Calculated properties

Ti13Mn5Cu6O4 in R-3m, compare: mixture; LDA against the same mixture relaxed again; E(compound) − E(competing-phase mixture) in DFT-LDA: -47 meV/atom
Sr2ScO3Cl in P4/nmm, compare: mixture; LDA against the same mixture relaxed again; E(compound) − E(competing-phase mixture) in DFT-LDA: -25 meV/atom